Crystal & Case & Theory & Equilibrium length of the newly formed O-In bond in the optimized product structure [Å] & Equilibrium length of the newly formed H-O bond in the optimized product structure [Å] \\
\hline
bare bixbyite In2O3(111) & ligand transfer O* + Hhfac → O-H* + hfac*, which hands hfac to a top In atom (originally bonded to 5 O), 1.78 nm² cell & r2SCAN+rVV10 & 2.36 & 0.97 \\